Q: What does PET-OMat-S (machine-learned potential) give for CrSi4W (Cmmm, no. 65)?
A: The energy of formation is -0.32 eV per atom.

Q: What does PET-OMat-S (machine-learned potential) give for Pb3Se2SnTe2 (C2/m, no. 12)?
A: The energy of formation is -0.45 eV per atom.

Task: estimate the r²SCAN result for ordered AlP0.4As0.6 (I-4m2, no. 119).
Answer: energy of formation -0.67 eV per atom

Q: What does RPBE+D3 give for cubic BH4K (F-43m, no. 216)?
A: The energy of formation is -0.39 eV per atom.
When it is measured, the formation enthalpy is -227 kJ/mol (cubic, 298 K).